Simulation summary

Within rev-vdW-DF2, OH* on C-precovered Rh(211), 7.5 C nm⁻² (surface cell area 1.07 nm²) (remark: the surface itself rearranges; the search may have missed a lower arrangement of the layer; may include a further rebuilding of the surface) is found to have a shortest O–Rh bond length between adsorbate and surface of 2.12 angstrom and an intra-adsorbate O–H bond length of 0.98 angstrom.